Computed values

Crystal	Symmetry	System	Theory	Remark	Result	lab value
Ca3VSe4	Pm-3m	-	DFT (PBEsol)	-	average volume per atom 23 A^3/atom	-
Bi3SbTe6	R3m	-	DFT-LDA	-	heat of formation -0.2 eV/atom	-
elemental sodium	C2/m	-	DFT (PBEsol)	-	DOS within ~0.2 eV of EF 0.475 states/eV per atom; Fermi-surface average of vF 9.973 10⁵ m/s; isotropically averaged Drude plasma energy 6.034 eV; mean ρ0 × λ over crystal directions 13.95 10⁻¹⁶ Ω m²; structural energy difference ΔE relative to the bcc phase -3.10 meV per atom	Na (bcc, Im-3m): plasma energy 5.71 eV (optical)
Ag4CuAl5	P-6m2	-2.25% uniaxial strain along [0001]	revPBE	-	average volume per atom 16 A^3/atom	-
lonsdaleite germanium	-	-	r2SCAN meta-GGA	-	bulk elastic modulus 72 GPa	Ge (phase not stated): bulk modulus 77 GPa (powder, from equation-of-state fit, energy-dispersive X-ray diffraction)
hafnium titanate	P21212	-1% biaxial strain in the (001) plane	PET-OMat-S (machine-learned potential)	-	average volume per atom 11 A^3/atom	-
W2S3Te	-	sheet	HSE06 hybrid DFT	doubtful	conduction band minimum below the vacuum level 3.2 eV	-
TaNbN	P4/nmm	-	DFT (PBEsol)	-	single-crystal elastic constant C33 430.5 GPa; single-crystal elastic constant C44 95.64 GPa; isotropically averaged Drude plasma energy 5.369 eV; in-plane Drude plasma frequency 6.245 eV; bare c-axis plasma frequency ωp,c 2.912 eV; mean ρ0 × λ over crystal directions 9.204 10⁻¹⁶ Ω m²	-